Simulation summary

According to HSE06 + SOC, electrons in CaSnO3 in Imma has a thermoelectric power at 600 K and a carrier density of 1e+18 cm⁻³ of -454 μV/K, a thermoelectric power at 600 K and a carrier density of 1e+19 cm⁻³ of -260 μV/K and a thermoelectric power at 600 K and a carrier density of 1e+20 cm⁻³ of -97 μV/K.